Computed values

PBEsol predicts that ordered Mg0.25Zn0.75Se0.5Te0.5 (C2, monoclinic) has a static permittivity of 10.2. MACE-MPA-0 (machine-learned potential) predicts that ZrInAl2 (I-4m2) has a lowest optical phonon at the zone centre (negative if imaginary) of 122.5 cm⁻¹. PET-MAD-S 1.6 (machine-learned potential) gives Sc4N3 (Pm-3m) a lowest optical phonon at the zone centre (negative if imaginary) of 252.9 cm⁻¹. LDA predicts that BaAuZn2 (R-3m, rhombohedral) has a density of states within about 0.2 eV of the Fermi level of 0.675 states/eV per atom and a mean Fermi velocity of 5.260 10⁵ m/s. GAM predicts that Y2Ag3 (I4/mmm, tetragonal) has a bulk modulus of 58 GPa. r2SCAN predicts that Mg3BeN2O (P4/mmm) has a density of 2.941 g/cm³, a mean distance to the nearest neighbour of 1.825 Å, a lattice constant a of 3.070 Å, a lattice constant c of 7.548 Å and a mean distance from the Mg site to its first shell of neighbours of 2.167 Å. HSE06 predicts that KMg4P3 (P4/mmm, tetragonal) has a calculated smallest direct gap of 2.137 eV. PBEsol gives Ag3ZrF7 (Cm) (remark: without LO-TO splitting) a top optical phonon of 539 cm⁻¹. HSE06 gives ordered Hg0.8Cd0.2Se0.4Te0.6 (Imm2, orthorhombic) (+0.5% (010) biaxial strain) an energy relative to the unstrained cell of 0.400 meV/atom and a mean in-plane stress, positive in tension of 0.366 GPa. PBEsol predicts that Cu4TiTe4 (I-42m, tetragonal) (under 2 GPa pressure) has a calculated band gap of 0.85 eV. r2SCAN+rVV10 gives LiPbBr3 (P21/m, monoclinic) an energy of formation of -1.49 eV per atom. HSE06 gives Ba4SbCl5 (Immm, orthorhombic) (fixed Ba4AsCl5 cell) a calculated band gap of 1.80 eV. HSE06 gives Mn3HgSe2Te2 (P3m1, trigonal) (remark: not the ground state) a volume of 30.1 Å³ per atom. SCAN+rVV10 gives GeSbTe3 (R3m) a volume of 29.8 Å³ per atom. PBEsol predicts that Y3Sc2InN6 (C2/m) (+2.4% uniaxial strain along [010]) has an energy relative to the unstrained cell of 6.192 meV/atom and a uniaxial stress, positive in tension of 6.093 GPa. r2SCAN gives YScGeO5 (C2/c, monoclinic) a mean electronic relative permittivity of 3.793 and a long-wavelength refractive index (mean over directions) of 1.948. LDA gives Cs2SnHgI6 (R-3) an energy of formation of -1.20 eV per atom. GAM predicts that gallium vanadate (I-4, tetragonal) (under 4 GPa pressure) has a lowest optical phonon at the zone centre (negative if imaginary) of 139.3 cm⁻¹. HSE06 gives CaTiN2 (R-3m, rhombohedral) a calculated band gap of 0.86 eV. HSE03 gives RuNi2Cu (P-6m2, hexagonal) a calculated band gap of 0.00 eV. PBEsol predicts that Cs2AuBr (R-3m, rhombohedral) has a shear modulus (Hill average) of 5.12 GPa, a Young's modulus (Hill average) of 13.33 GPa, an elastic constant C11 of 17.63 GPa, an elastic constant C12 of 6.15 GPa and an elastic constant C13 of 9.46 GPa. B3LYP gives ordered Sn0.25Si0.75O2 (C2/m, monoclinic) a calculated band gap of 5.80 eV. PET-MAD-S 1.6 (machine-learned potential) gives CuPtB2 (I-4m2, tetragonal) (under 4.5 GPa pressure) (remark: without LO-TO splitting) a top optical phonon of 987 cm⁻¹. LDA predicts that ZrTeHI (R3m, rhombohedral) (remark: without LO-TO splitting) has a top optical phonon of 994 cm⁻¹.